Calculated properties

compound  symmetry  system  theory  V0 (LDA) [Å^3/atom]  E_f (LDA) [eV per atom]  maximum local magnetic moment (LDA) [Bohr magnetons]
Ba3 C1 S1  No. 2  compare: mixture  LDA  35.94  -0.820  0.00